* Na$_{3}$Ga$_{3}$Te$_{2}$O$_{12}$ garnet: DFT (PBEsol) bulk modulus 106 GPa
* CrO(PO$_{4}$) in P4/n: DFT (r2SCAN) bulk modulus 41 GPa
* Co$_{8}$Se$_{3}$S$_{13}$ in P1: DFT (r2SCAN) bulk modulus 111 GPa
* tetragonal MgCs2SiTe4 in I-42m: r2SCAN+rVV10 bulk modulus 20 GPa
* LaCuGe in P-6m2: DFT (r2SCAN) bulk modulus 83 GPa
* Fe$_{2}$Co$_{4}$IrPt$_{8}$Al in P4/mmm: DFT (r2SCAN) bulk modulus 227 GPa
* Na$_{4}$MgGa$_{2}$SnO$_{8}$ in P2/m: r2SCAN+rVV10 bulk modulus 126 GPa
* MgHf$_{2}$N$_{3}$ in C2/m: DFT (r2SCAN) bulk modulus 232 GPa
* Sr2Zr2V2O11 in R32: DFT (r2SCAN) bulk modulus 88 GPa
* h-MgO in P63/mmc: DFT (r2SCAN) bulk modulus 138 GPa [experiment: MgO (Fm-3m): bulk modulus 163 GPa (300 K, adiabatic)]
* Li$_{4}$Co$_{5}$Ge$_{3}$O$_{16}$ in P2: r2SCAN+U bulk modulus 166 GPa
* TlCa$_{5}$Co$_{2}$(SeO$_{3}$)$_{8}$ in P2/c: r2SCAN+U bulk modulus 51 GPa
* Ir$_{13}$Al$_{12}$Si$_{16}$ in Pm-3m: DFT (PBEsol) bulk modulus 186 GPa
* Ba$_{2}$Sc$_{8}$Mg$_{7}$Zr$_{16}$C$_{19}$ in P-3m1: DFT (r2SCAN) bulk modulus 79 GPa
* Li$_{2}$PaBr$_{6}$ in Pnnm: r2SCAN+rVV10 bulk modulus 22 GPa
* PaAl$_{2}$ in P6/mmm: DFT (r2SCAN) bulk modulus 100 GPa
* NiCu4Ge in P21/m: DFT (r2SCAN) bulk modulus 167 GPa
* CoAl$_{2}$VO$_{6}$ in R3: DFT (r2SCAN) bulk modulus 227 GPa
* NbCrC in P4/nmm: DFT (r2SCAN) bulk modulus 177 GPa
* Rh$_{4}$Ga$_{2}$Al$_{3}$ in I4/mmm: DFT (r2SCAN) bulk modulus 188 GPa
* ThNiRhAl2 in P4/nmm: DFT (LDA) bulk modulus 142 GPa
* InSb$_{2}$Se$_{3}$S$_{3}$ in Cm: r2SCAN+rVV10 bulk modulus 32 GPa
* W$_{2}$SiO$_{6}$ in P2$_{1}$/c: r2SCAN+U bulk modulus 157 GPa
* chalcopyrite AgInTe$_{2}$: r2SCAN+rVV10 bulk modulus 45 GPa [experiment: bulk modulus 29.6 GPa (chalcopyrite)]
* RhPt$_{2}$Cu in Cmmm: DFT (r2SCAN) bulk modulus 249 GPa
* VTc$_{2}$Sb in Fm-3m: r2SCAN+rVV10 bulk modulus 252 GPa
* InCl in P4/nmm: r2SCAN+rVV10 bulk modulus 17 GPa
* Ti$_{3}$Ag$_{4}$C$_{2}$ in P-3m1: DFT (r2SCAN) bulk modulus 128 GPa
* Nb5WOs2 in P-4m2: DFT (r2SCAN) bulk modulus 254 GPa
* TlCl$_{3}$ in C2/m: r2SCAN+rVV10 bulk modulus 15 GPa
* C15 NdMg$_{2}$: DFT (r2SCAN) bulk modulus 40 GPa
* Sc$_{5}$Se$_{6}$ in C2/m: DFT (r2SCAN) bulk modulus 72 GPa